PBEsol run on Ge3Si5 (Amm2, orthorhombic), neutral V_Si center (site 3 of 4), under +1% of biaxial strain in the (100) plane ({110} on the underlying cubic axes), 32-atom cell finished: average nearest-neighbor outward relaxation at the defect site = -0.145 Å, largest atomic shift in the host crystal = 0.367 Å
r2SCAN run on C3Si2Ta (P3m1, trigonal), neutral V_Si center (site 2 of 4), 48-atom cell finished: average nearest-neighbor outward relaxation at the defect site = 0.309 Å, largest atomic shift in the host crystal = 0.477 Å
PBE run on La3NbO7 (Cmcm, orthorhombic), neutral V_Nb center, 44-atom cell finished: average nearest-neighbor outward relaxation at the defect site = 0.314 Å, largest atomic shift in the host crystal = 0.424 Å
PBE run on As5Ga3In2 (Cm, monoclinic), neutral V_As center (site 2 of 5), 30-atom cell finished: average nearest-neighbor outward relaxation at the defect site = -0.263 Å, largest atomic shift in the host crystal = 0.464 Å
PBEsol run on AlCInTe (R3m, rhombohedral), neutral V_In center, 28-atom cell (remark: doubtful: the result may have an error that comes from the set-up or the analysis) finished: average nearest-neighbor outward relaxation at the defect site = 0.105 Å
PBEsol run on Co4NbW (F-43m, cubic), neutral W_Nb center, 24-atom cell finished: average nearest-neighbor outward relaxation at the defect site = -0.025 Å, largest atomic shift in the host crystal = 0.080 Å
r2SCAN+D3(BJ) run on Mo4SSe4Te3 (P3m1, trigonal), neutral Se_S center, 48-atom cell finished: average nearest-neighbor outward relaxation at the defect site = 0.039 Å, largest atomic shift in the host crystal = 0.040 Å
PBE run on Ge3N8Si3 (P-6, hexagonal), neutral V_N center (next to 1 Ge and 2 Si), 28-atom cell finished: average nearest-neighbor outward relaxation at the defect site = -0.090 Å, largest atomic shift in the host crystal = 0.301 Å
PBE run on GeN2OSi (Cm, monoclinic), neutral V_O center (next to 2 Ge), 30-atom cell finished: average nearest-neighbor outward relaxation at the defect site = -0.264 Å, largest atomic shift in the host crystal = 0.297 Å
PBEsol run on AlGa (C2/m, monoclinic), neutral V_Ga center, 36-atom cell finished: average nearest-neighbor outward relaxation at the defect site = -0.076 Å, largest atomic shift in the host crystal = 0.167 Å
PBEsol run on Ge6Mo2W (C2/m, monoclinic), neutral Mo_Ge center (next to 5 Ge and 5 Mo), 27-atom cell finished: average nearest-neighbor outward relaxation at the defect site = -0.020 Å, largest atomic shift in the host crystal = 0.098 Å
r2SCAN run on Cd2Zn3S3Te2 (R3m), neutral Te vacancy (site 2 of 2), 30-atom cell finished: average nearest-neighbor outward relaxation at the defect site = -0.214 Å, largest atomic shift in the host crystal = 0.975 Å